DFT results

PF5/Cu(111), clean surface, adsorbed without dissociation, 1.14/nm² | r2SCAN+rVV10 | shortest adsorbate-surface F(ads)···Cu(surf) contact (non-bonded) 3.05 Å | largest P-F bond length change upon adsorption 0.007 Å